First-principles data

InNi2Sc2 in P4/mbm was studied in r2SCAN+rVV10, where its atomic volume equals 17 Å³ per atom.

ordered Zr0.25Ti0.75Al in P4/mmm was studied in r2SCAN meta-GGA, where its atomic volume equals 17 Å³ per atom.

Within r2SCAN meta-GGA, Zn5Fe3 in P4/mmm is found to have an atomic volume of 13 Å³ per atom.

Within r2SCAN meta-GGA, Nb3Si2 in P4/mbm is found to have an atomic volume of 16 Å³ per atom.